Computed values

Task: estimate the r2SCAN result for monoclinic TaTiSi₃C₅ (Cm, no. 8) (under uniaxial strain of +2% in the [001] direction, other dimensions fixed).
Answer: DOS near E_F (about ±0.2 eV) 0.157 states/eV per atom, strain energy per atom 5.787 meV per atom and longitudinal stress in uniaxial tension (+) or compression (−) 8.025 GPa

Task: estimate the r2SCAN+SOC result for cubic Ca₆Cd₂N (Fm-3m, no. 225).
Answer: DOS near E_F (about ±0.2 eV) 0.716 states/eV per atom

Q: What does PBEsol give for rhombohedral Mn₂Co₄AlSi (R-3m, no. 166)?
A: The DOS near E_F (about ±0.2 eV) is 0.363 states/eV per atom, the spin polarisation near the Fermi level is 98.65 %, the Hill-averaged shear modulus G_H is 118.2 GPa, the aggregate Young's modulus Y (VRH) is 302.8 GPa, the single-crystal elastic constant C11 is 420.7 GPa and the single-crystal elastic constant C12 is 151.7 GPa.

Q: What does r2SCAN give for gray tin (tin)?
A: The DOS near E_F (about ±0.2 eV) is 0.030 states/eV per atom, the Hill-averaged shear modulus G_H is 25.10 GPa, the aggregate Young's modulus Y (VRH) is 61.60 GPa, the single-crystal elastic constant C11 is 61.30 GPa, the single-crystal elastic constant C12 is 25.75 GPa and the single-crystal elastic constant C44 is 31.63 GPa.
Experiment gives it a C11 of 69 GPa (semiconducting form), a C12 of 29 GPa (diamond) and a C44 of 36.2 GPa (semiconducting form). Experiment gives Sn (tetragonal, I41/amd) a shear modulus of 20.38 GPa (polycrystal). Experiment gives Sn (β, I41/amd) a Young's modulus of 50 GPa.